Calculated properties

At the PBE+D3(BJ) level, AgSbCl4 in P3m1 shows an energy of formation of -0.6 eV/atom.